Crystal  Symmetry  System  Method  Remark  Result
HfZrO4  P21  Mg on Hf's site, an ordered alloy, with the pure elements as reservoirs  r2SCAN with HSE06 band edges  not checked against measurements  formation energy with the Fermi level at midgap 4.21 eV; ground-state defect charge for EF − EV = Eg/2 -2 e
bixbyite indium oxide  -  interstitial Al atom (Alᵢ), Δμi = 0 for all elements, relative to the elemental phases  rev-vdW-DF2 with HSE06 band edges  a lower state may be missing; an unsure finite-size correction; not checked against measurements  formation energy with the Fermi level at midgap -4.31 eV; ground-state defect charge for EF − EV = Eg/2 3 e
2H-WS2  P63/mmc  Ir on W's site, with the pure elements as reservoirs  r2SCAN+rVV10 with HSE06 band edges  not checked against measurements  formation energy with the Fermi level at midgap 4.23 eV; ground-state defect charge for EF − EV = Eg/2 0.00 e
zinc-blende silicon carbide  -  P-on-C substitution (PC), Δμi = 0 for all elements, relative to the elemental phases  DFT-HSE06  not checked against measurements  formation energy with the Fermi level at midgap 1.18 eV; ground-state defect charge for EF − EV = Eg/2 1 e; defect formation energy ΔHD,q (q = +1, EF = EV) 0.07 eV
zinc-blende gallium arsenide  F-43m, cubic  Ti-on-Ga substitution (TiGa), Δμi = 0 for all elements, relative to the elemental phases  r2SCAN with HSE06 band edges  not checked against measurements  formation energy with the Fermi level at midgap 0.49 eV; ground-state defect charge for EF − EV = Eg/2 0.00 e
orthorhombic silicon carbodiimide nitride  Aea2, orthorhombic  Sb-on-Si substitution (SbSi), Δμi = 0 for all elements, relative to the elemental phases  r2SCAN with HSE06 band edges  not converged with the cell's size; not checked against measurements  formation energy with the Fermi level at midgap 4.84 eV; ground-state defect charge for EF − EV = Eg/2 -1 e
monoclinic ZrO2  P21/c  interstitial P, with the pure elements as reservoirs  r2SCAN with HSE06 band edges  a lower state may be missing; not checked against measurements  formation energy with the Fermi level at midgap 2.44 eV; ground-state defect charge for EF − EV = Eg/2 3 e
zinc-blende boron phosphide  F-43m, cubic  interstitial Mo atom (Moᵢ), Δμi = 0 for all elements, relative to the elemental phases  rev-vdW-DF2 with HSE06 band edges  a lower state may be missing; not checked against measurements  formation energy with the Fermi level at midgap 5.91 eV; ground-state defect charge for EF − EV = Eg/2 0.00 e